DFT results

formula & symmetry & method & formation enthalpy [eV/atom] \\
\hline
CrSbSe & #198 & r²SCAN & -0.41 \\
Hf-Co compound Hf3Co & #63 & r²SCAN & -0.16 \\
La-Cu-Sn compound La8CuSn2 & #2 & r²SCAN & -0.41 \\
Ag2GeO3 (silver metagermanate) & #36 & MACE-MPA-0 (machine-learned potential) & -0.97 \\